| formula | symmetry | functional | result |
|---|---|---|---|
| Hf2ZrTiN | P4/mmm | r2SCAN | per-atom electron population of the occupied Hf(5d) states 2.9; centroid of the occupied Hf 5d PDOS (EF = 0) -1.76 eV; per-atom electron population of the occupied Zr(4d) states 3.2; centroid of the occupied Zr 4d PDOS (EF = 0) -1.18 eV; per-atom electron population of the occupied Ti(3d) states 2.7; centroid of the occupied Ti 3d PDOS (EF = 0) -1.58 eV |
| TiCo4Ga3 | I4/mmm | r2SCAN | per-atom electron population of the occupied Ti(3d) states 2.9; centroid of the occupied Ti 3d PDOS (EF = 0) -2.57 eV; per-atom electron population of the occupied Co(3d) states 7.9; centroid of the occupied Co 3d PDOS (EF = 0) -2.15 eV; per-atom electron population of the occupied Ga(4s) states 1.1; centroid of the occupied Ga 4s PDOS (EF = 0) -7.77 eV |
| Na3Mg(CO3)2Cl | Fd-3 | r2SCAN | per-atom electron population of the occupied C(2p) states 1.4; band center ε_2p − E_VBM of occupied C states -5.84 eV; per-atom electron population of the occupied O(2p) states 4.9; band center ε_2p − E_VBM of occupied O states -2.99 eV; per-atom electron population of the occupied Cl(3p) states 5.8; band center ε_3p − E_VBM of occupied Cl states -1.48 eV |
| Ca2Rh4GaAs3 | P-4m2 | r2SCAN | per-atom electron population of the occupied Rh(4d) states 8.4; centroid of the occupied Rh 4d PDOS (EF = 0) -2.87 eV; per-atom electron population of the occupied Ga(4s) states 1.3; centroid of the occupied Ga 4s PDOS (EF = 0) -6.97 eV; per-atom electron population of the occupied Ga(4p) states 2.2; per-atom electron population of the occupied As(4s) states 1.6 |
| Ti6O | P-31m | r2SCAN | per-atom electron population of the occupied Ti(3d) states 2.9; centroid of the occupied Ti 3d PDOS (EF = 0) -1.36 eV; per-atom electron population of the occupied O(2p) states 4.9; centroid of the occupied O 2p PDOS (EF = 0) -7.47 eV |
| Na3LuSi2O7 | P6_3/m | r2SCAN | per-atom electron population of the occupied O(2p) states 5.2; band center ε_2p − E_VBM of occupied O states -2.08 eV |
| RhPd2Sb4 | C2/m | r2SCAN | per-atom electron population of the occupied Rh(4d) states 8.5; centroid of the occupied Rh 4d PDOS (EF = 0) -2.97 eV; per-atom electron population of the occupied Pd(4d) states 9.3; centroid of the occupied Pd 4d PDOS (EF = 0) -3.70 eV; per-atom electron population of the occupied Sb(5s) states 1.7; centroid of the occupied Sb 5s PDOS (EF = 0) -9.59 eV |
| RaRuTeO6 | P312 | r2SCAN | per-atom electron population of the occupied O(2p) states 5.0; band center ε_2p − E_VBM of occupied O states -4.21 eV |
| BaTeSe2 | P2/m | r2SCAN+rVV10 | per-atom electron population of the occupied Ba(5p) states 6.0; band center ε_5p − E_VBM of occupied Ba states -13.44 eV; per-atom electron population of the occupied Te(5s) states 2.0; band center ε_5s − E_VBM of occupied Te states -11.07 eV; per-atom electron population of the occupied Te(5p) states 3.8; band center ε_5p − E_VBM of occupied Te states -3.23 eV |
| C6H18Br4N2Po | Cc | r2SCAN+rVV10 | per-atom electron population of the occupied Po(6p) states 3.3; band center ε_6p − E_VBM of occupied Po states -2.36 eV; per-atom electron population of the occupied Br(4p) states 5.5; band center ε_4p − E_VBM of occupied Br states -2.29 eV |
| Na2PaIrO6 | C2/m | r2SCAN | per-atom electron population of the occupied Pa(6d) states 1.7; centroid of the occupied Pa 6d PDOS (EF = 0) -4.36 eV; per-atom electron population of the occupied Pa(5f) states 1.6; centroid of the occupied Pa 5f PDOS (EF = 0) -3.07 eV; per-atom electron population of the occupied Ir(5d) states 6.3; centroid of the occupied Ir 5d PDOS (EF = 0) -4.48 eV |
| Y4Ti3SnO14 | R-3m | r2SCAN | per-atom electron population of the occupied Y(4d) states 1.1; band center ε_4d − E_VBM of occupied Y states -2.78 eV; per-atom electron population of the occupied Ti(3d) states 1.9; band center ε_3d − E_VBM of occupied Ti states -3.04 eV; per-atom electron population of the occupied Sn(5s) states 0.6; band center ε_5s − E_VBM of occupied Sn states -6.14 eV |
| Ag3NiCl6 | R-3 | r2SCAN+U | per-atom electron population of the occupied Ag(4d) states 9.8; centroid of the occupied Ag 4d PDOS (EF = 0) -2.33 eV; per-atom electron population of the occupied Ni(3d) states 8.3; centroid of the occupied Ni 3d PDOS (EF = 0) -3.87 eV; per-atom electron population of the occupied Cl(3p) states 5.6; centroid of the occupied Cl 3p PDOS (EF = 0) -2.82 eV |
| Ba3Au8 | Immm | r2SCAN | per-atom electron population of the occupied Ba(5p) states 6.0; centroid of the occupied Ba 5p PDOS (EF = 0) -13.82 eV; per-atom electron population of the occupied Au(5d) states 9.8; centroid of the occupied Au 5d PDOS (EF = 0) -4.22 eV |
| BaCuSiTe3 | Pc | r2SCAN+rVV10 | per-atom electron population of the occupied Ba(5p) states 6.0; band center ε_5p − E_VBM of occupied Ba states -13.27 eV; per-atom electron population of the occupied Cu(3d) states 9.8; band center ε_3d − E_VBM of occupied Cu states -1.98 eV; per-atom electron population of the occupied Si(3p) states 2.6; per-atom electron population of the occupied Te(5s) states 1.8 |
| Rb3IrO4 | I4/mmm | r2SCAN | per-atom electron population of the occupied Rb(4p) states 6.0; band center ε_4p − E_VBM of occupied Rb states -10.45 eV; per-atom electron population of the occupied Ir(5d) states 6.4; band center ε_5d − E_VBM of occupied Ir states -4.18 eV; per-atom electron population of the occupied O(2p) states 5.0; band center ε_2p − E_VBM of occupied O states -2.81 eV |
| Rb3Tl3PtO8 | R-3m | r2SCAN | per-atom electron population of the occupied Rb(4p) states 5.9; band center ε_4p − E_VBM of occupied Rb states -10.33 eV; per-atom electron population of the occupied Tl(6s) states 0.9; band center ε_6s − E_VBM of occupied Tl states -5.29 eV; per-atom electron population of the occupied Tl(6p) states 0.7; band center ε_6p − E_VBM of occupied Tl states -3.23 eV |
| Zr4AgIn5 | P4/mmm | r2SCAN | per-atom electron population of the occupied In(5p) states 2.3; centroid of the occupied In 5p PDOS (EF = 0) -3.01 eV |
| YBi2F11 | Ibam | r2SCAN | per-atom electron population of the occupied Y(4d) states 0.9; centroid of the occupied Y 4d PDOS (EF = 0) -3.99 eV; per-atom electron population of the occupied Bi(6s) states 1.4; centroid of the occupied Bi 6s PDOS (EF = 0) -8.15 eV; per-atom electron population of the occupied Bi(6p) states 0.9; centroid of the occupied Bi 6p PDOS (EF = 0) -5.18 eV |
| Ti2MnIr2CuAl2 | P-4m2 | r2SCAN | per-atom electron population of the occupied Cu(3d) states 9.7; centroid of the occupied Cu 3d PDOS (EF = 0) -3.64 eV; per-atom electron population of the occupied Al(3p) states 2.5; centroid of the occupied Al 3p PDOS (EF = 0) -3.79 eV |
| KIrPtGe2 | I-4m2 | r2SCAN | per-atom electron population of the occupied Ge(4s) states 1.6; centroid of the occupied Ge 4s PDOS (EF = 0) -8.35 eV; per-atom electron population of the occupied Ge(4p) states 2.8; centroid of the occupied Ge 4p PDOS (EF = 0) -3.24 eV |
| LiSiSe2 | P-1 | r2SCAN | per-atom electron population of the occupied Si(3p) states 2.4; per-atom electron population of the occupied Se(4p) states 4.7; band center ε_4p − E_VBM of occupied Se states -2.32 eV |
| NaTiVTe4 | P1 | r2SCAN+rVV10 | per-atom electron population of the occupied Te(5p) states 4.5; centroid of the occupied Te 5p PDOS (EF = 0) -2.75 eV |
| LaGa2Ge2 | I4/mmm | r2SCAN | per-atom electron population of the occupied La(5d) states 1.9; centroid of the occupied La 5d PDOS (EF = 0) -3.23 eV; per-atom electron population of the occupied La(4f) states 0.2; centroid of the occupied La 4f PDOS (EF = 0) -1.53 eV; per-atom electron population of the occupied Ga(4s) states 1.0; centroid of the occupied Ga 4s PDOS (EF = 0) -7.12 eV |
| Sr2Au4InGe3 | P-4m2 | r2SCAN | per-atom electron population of the occupied Ge(4s) states 1.7; centroid of the occupied Ge 4s PDOS (EF = 0) -8.53 eV; per-atom electron population of the occupied Ge(4p) states 3.2; centroid of the occupied Ge 4p PDOS (EF = 0) -3.15 eV |
| (PCl4)(ICl2) | P-421m | r2SCAN+rVV10 | per-atom electron population of the occupied P(3p) states 1.6; band center ε_3p − E_VBM of occupied P states -7.41 eV; per-atom electron population of the occupied I(5p) states 4.8; band center ε_5p − E_VBM of occupied I states -1.18 eV; per-atom electron population of the occupied Cl(3p) states 5.2; band center ε_3p − E_VBM of occupied Cl states -3.56 eV |
| Sc2ZrGaC | P4/mmm | r2SCAN | per-atom electron population of the occupied Sc(3d) states 1.8; centroid of the occupied Sc 3d PDOS (EF = 0) -2.22 eV; per-atom electron population of the occupied Zr(4d) states 2.9; centroid of the occupied Zr 4d PDOS (EF = 0) -2.34 eV; per-atom electron population of the occupied Ga(4s) states 1.2; centroid of the occupied Ga 4s PDOS (EF = 0) -6.50 eV |
| KLuCr2O8 | P-3m1 | r2SCAN | per-atom electron population of the occupied Cr(3d) states 3.9; band center ε_3d − E_VBM of occupied Cr states -3.59 eV; per-atom electron population of the occupied O(2p) states 4.7; band center ε_2p − E_VBM of occupied O states -1.97 eV |
| KPu2F8 | C2/m | r2SCAN+U | per-atom electron population of the occupied F(2p) states 5.5; centroid of the occupied F 2p PDOS (EF = 0) -5.23 eV |
| NiRu2Al3 | Cmmm | r2SCAN | per-atom electron population of the occupied Ni(3d) states 8.9; centroid of the occupied Ni 3d PDOS (EF = 0) -1.89 eV; per-atom electron population of the occupied Ru(4d) states 7.7; centroid of the occupied Ru 4d PDOS (EF = 0) -2.32 eV; per-atom electron population of the occupied Al(3p) states 2.1; centroid of the occupied Al 3p PDOS (EF = 0) -3.97 eV |
| AuSH | Aem2 | r2SCAN+rVV10 | per-atom electron population of the occupied Au(5d) states 9.6; band center ε_5d − E_VBM of occupied Au states -3.66 eV; per-atom electron population of the occupied H(1s) states 0.6; band center ε_1s − E_VBM of occupied H states -6.73 eV; per-atom electron population of the occupied S(3p) states 4.5; band center ε_3p − E_VBM of occupied S states -4.70 eV |
| Sc4Rh3Ga | P4/mmm | r2SCAN | per-atom electron population of the occupied Ga(4p) states 2.5; centroid of the occupied Ga 4p PDOS (EF = 0) -2.58 eV |